Computed values

Formula	Symmetry	Theory	Result	measured
AgAl(SeO4)2	C2/m	r2SCAN shifted to the HSE06 gap	direct absorption edge (α = 1 μm⁻¹) 4.69 eV; calculated offset of the absorption onset above the band gap 0.87 eV; direct absorption edge (α = 10 μm⁻¹) 5.59 eV; direct-transition absorption coefficient α(589 nm) 0.00 per μm; photovoltaic efficiency limit of a 0.5 μm film from direct optical transitions 0.0 %	-
LuNi2Ge2	I4/mmm	r²SCAN	mean Bader effective charge QB of Lu 1.72 e; mean Bader effective charge QB of Ni -0.36 e; mean Bader effective charge QB of Ge -0.50 e	-
HgIn4I2Cl2	C2/m	r2SCAN+rVV10	effective mass mn* for electrons 20° away from the c axis 0.20 m0; electron effective mass along the b axis 0.59 m0; effective electron mass at 18° to the [101] direction 2.4 m0	-
TlSbF4	P21/c	HSE06	calculated band gap Eg 5.20 eV	-
MgMnF4	P2_1/c	r2SCAN+U shifted to the HSE06 gap	n (λ = 589 nm, E at 27° to a) 1.44; nb(589 nm) 1.44; refractive index (589 nm, 49° from c) 1.46	MgMnF4 (phase not stated): refractive index 1.452 (at 589 nm, greatest principal value)
Cs2Ni3Te4	Fmmm	r2SCAN+rVV10	energy separation between the two highest valence bands 0.43 eV	-
Er2Ni3B6	Cmmm	r²SCAN	single-crystal elastic constant C11 372 GPa; single-crystal elastic constant C12 121 GPa; single-crystal elastic constant C13 113 GPa; single-crystal elastic constant C22 431 GPa; single-crystal elastic constant C23 93.2 GPa; single-crystal elastic constant C33 368 GPa	-
YNi4Sb2	P4_2/mnm	r²SCAN	L* 75; color coordinate a* 0.00; CIELAB yellow-blue coordinate b* 7; CIELAB chroma 7	-